Computed values

According to r²SCAN+rVV10, C₈H₈O₄F₂ (P1̄, no. 2) has a C 2p electron count per atom (filled states) of 2.5, an occupied C 2p band centre relative to the VBM of -5.35 eV, a H 1s electron count per atom (filled states) of 0.7, an occupied H 1s band centre relative to the VBM of -5.36 eV, an O 2p electron count per atom (filled states) of 4.4 and an occupied O 2p band centre relative to the VBM of -3.86 eV.